Calculated properties

Ba3Zn2Sn2 intermetallic [No. 12] | DFT (r2SCAN) | single-crystal elastic constant C44: 20.5 GPa | single-crystal elastic constant C55: 16.3 GPa | single-crystal elastic constant C66: 11.6 GPa | single-crystal elastic constant C15: 8.2 GPa | single-crystal elastic constant C25: -2.6 GPa | single-crystal elastic constant C35: 4.4 GPa
barium rhodium iridium germanide (Ba2Rh3IrGe4) [No. 115] | DFT (r2SCAN) | average interband contribution to Im(ε) in the 800–2500 nm range: 21
potassium thallium neptunium bromide (KTl2NpBr8) [No. 12] | r2SCAN+rVV10 shifted to the HSE06 gap | refractive index in the long-wavelength limit: 2.12 | ε∞: 4.49 | optical constant n at 589 nm: 2.12 | zero-frequency electronic birefringence Δn(0): 0.133 | optical anisotropy Δn (589 nm): 0.138 | direct absorption edge (α = 1 μm⁻¹): 1.29 eV
rubidium bismuth mercury fluoride (RbBiHgF6) [No. 149] | DFT (r2SCAN) | zz component of the Rb electric-field-gradient tensor in its principal axis system: 0.39 ×10²¹ V/m² | asymmetry parameter η of the Rb EFG tensor: 0.00 | magnitude of e²qQ/h at the Rb site: 1.27 MHz | frequency of the uppermost Rb NQR line: 0.633 MHz | zz component of the Bi electric-field-gradient tensor in its principal axis system: 10.9 ×10²¹ V/m² | asymmetry parameter η of the Bi EFG tensor: 0.00
VRhIrGa intermetallic [No. 119] | DFT (r2SCAN) | single-crystal elastic constant C11: 324 GPa | single-crystal elastic constant C12: 201 GPa | single-crystal elastic constant C13: 204 GPa | single-crystal elastic constant C33: 358 GPa | single-crystal elastic constant C44: 102 GPa | single-crystal elastic constant C66: 164 GPa
Sr3Pd7Zn2 intermetallic [No. 166] | DFT (r2SCAN) | density of states at the Fermi level: 0.37 per eV per atom
In4GaSn intermetallic [No. 123], 119Sn Mössbauer spectrum | DFT (r2SCAN) | isomer shift (IS) at the Sn site relative to CaSnO3 or SnO2: 2.81 mm/s | Sn Mössbauer ΔEQ: -0.13 mm/s | zz component of the Sn electric-field-gradient tensor in its principal axis system: 1.61 ×10²¹ V/m² | asymmetry parameter η of the Sn EFG tensor: 0.00
La5PdSn2 intermetallic [No. 55] | DFT (r2SCAN) | DOS at the Fermi level (SOC included): 0.76 per eV per atom
Sr3Ca7Pd4 intermetallic [No. 12] | DFT (r2SCAN) | NN Ca–Pd separation: 2.90 Å | NN Sr–Pd separation: 3.32 Å
PdAsTe [No. 198] | DFT (r2SCAN) | E_form: -0.31 eV per atom
Sr5CaS6 [C2/m] | r2SCAN+rVV10 | bulk/shear modulus ratio: 1.50 | vl: 5.47 km/s | transverse elastic wave velocity vt: 3.25 km/s | mean sound speed: 3.60 km/s | θ_Debye: 359 K | minimum lattice contribution to the thermal conductivity: 0.75 W/mK
cesium aluminum antimonide (Cs3AlSb2) [No. 72] | r2SCAN+rVV10 | me*: 0.25 m₀
La2Ca4As3O2 [No. 139] | DFT (r2SCAN) | magnitude of e²qQ/h at the La site: 66.0 MHz | frequency of the uppermost La NQR line: 14.1 MHz | zz component of the O electric-field-gradient tensor in its principal axis system: -0.43 ×10²¹ V/m² | asymmetry parameter η of the O EFG tensor: 0.00 | magnitude of e²qQ/h at the O site: 0.263 MHz | frequency of the uppermost O NQR line: 0.079 MHz
CaCuTiP3O12 [No. 161] | DFT (r2SCAN) | zz component of the P electric-field-gradient tensor in its principal axis system: 1.45 ×10²¹ V/m² | asymmetry parameter η of the P EFG tensor: 0.69
lanthanum yttrium sulfide (LaY2S3) [No. 71] | DFT (r2SCAN) | single-crystal elastic constant C11: 153 GPa | single-crystal elastic constant C12: 27.5 GPa | single-crystal elastic constant C13: 101 GPa | single-crystal elastic constant C22: 223 GPa | single-crystal elastic constant C23: 29.6 GPa | single-crystal elastic constant C33: 154 GPa
CsMg4AsP2 [P4/mmm] | r2SCAN+rVV10 | hole effective mass in the ab plane: 1.9 m₀ | effective mass of holes in the c direction: 0.92 m₀
Sc3FeIn3Ge2 [P-62m] | DFT (r2SCAN) | partial DOS of Sc 3d states at EF per eV and Sc atom: 0.60 | partial DOS of Fe 3d states at EF per eV and Fe atom: 1.54 | partial DOS of In 5s states at EF per eV and In atom: 0.024 | partial DOS of In 5p states at EF per eV and In atom: 0.14 | partial DOS of Ge 4s states at EF per eV and Ge atom: 0.004 | partial DOS of Ge 4p states at EF per eV and Ge atom: 0.053
titanium ruthenium germanide (Ti3Ru4Ge) [No. 47] | DFT (r2SCAN) | interband imaginary permittivity ε″ at 3 eV: 31 | interband imaginary permittivity ε″ at 5 eV: 14
Ca2PdGa3Al4 [P-4m2] | DFT (r2SCAN) | ħω_p (intraband, unscreened): 4.43 eV | minimum unscreened plasma energy over polarizations: 2.70 eV | position of the lowest plasmon resonance: 13.65 eV | percentage of solar radiation absorbed by an opaque slab: 42 % | luminous transmittance T_lum for a 10 nm thin film: 17 % | width of the hyperbolic region: 0.00 eV
C14H8Fe2N2O8Se2 [P21], 57Fe Mössbauer spectrum | r2SCAN+rVV10 | ⟨δ⟩ relative to α-Fe: -0.18 mm/s
potassium copper manganese telluride (K2Cu2MnTe4) [No. 12] | r2SCAN+rVV10 | DOS at the Fermi level (SOC included): 0.49 per eV per atom
Pt4Cu5Al [P-1] | DFT (r2SCAN) | mean atoms-in-molecules (AIM) basin volume for Pt: 18.5 Å3 | mean atoms-in-molecules (AIM) basin volume for Cu: 10.7 Å3 | mean atoms-in-molecules (AIM) basin volume for Al: 5.1 Å3
URhIn intermetallic [No. 189] | DFT (r2SCAN) | E_form: -0.53 eV per atom
Hf2TaGe6 [C222] | DFT (r2SCAN) | average interband contribution to Im(ε) in the 800–2500 nm range: 32
ErDyGeCl2 [No. 156] | r2SCAN+rVV10 shifted to the HSE06 gap (remark: 4f levels left out) | calculated optical absorption onset relative to Eg: 0.55 eV | direct absorption edge (α = 10 μm⁻¹): 0.97 eV | coefficient of direct absorption for 589 nm light: 38 per μm | ideal PCE at 0.5 μm absorber thickness (direct transitions only): 5.7 %
GaV4GeC2 [No. 187] | DFT (r2SCAN) | shear modulus G: 123 GPa | elastic modulus: 305 GPa | Poisson's ratio: 0.24 | crystallographic density Dx: 6.54 g/cm³ | bulk modulus: 195 GPa | universal elastic anisotropy (AU): 0.33
FrSeO2Cl [No. 11] | r2SCAN+rVV10 shifted to the HSE06 gap | refractive index n for 589 nm light polarised at 3° to the c axis: 1.73 | nb(589 nm): 1.86 | refractive index at 589 nm nearly normal to the bc plane: 2.34
Y2Ru2Zn intermetallic [No. 71] | DFT (r2SCAN) | interband imaginary permittivity ε″ at 3 eV: 16 | interband imaginary permittivity ε″ at 5 eV: 6.4
rubidium potassium gallium hydride (RbKGa2H8) [No. 148] | DFT (r2SCAN) | occupation n_4p per Ga atom: 2.2 | mean energy of the filled gallium 4p states measured from the valence band edge: -0.62 eV | occupation n_1s per H atom: 1.2 | mean energy of the filled hydrogen 1s states measured from the valence band edge: -1.37 eV
Sc5TaIr6 intermetallic [No. 71] | DFT (r2SCAN) | colour parameter L*: 74 | color coordinate a*: 5 | yellowness (b*): 6 | chroma in the CIE L*a*b* colour space: 7
CuSnBr3 [C2/m] | r2SCAN+rVV10 shifted to the HSE06 gap | refractive index at 589 nm for light polarized at 17° to a: 2.21 | nb(589 nm): 2.34 | refractive index n for 589 nm light polarised at 24° to the c axis: 2.42
Co24Ni5 intermetallic [No. 217] | DFT (r2SCAN) | E_form: 0.06 eV per atom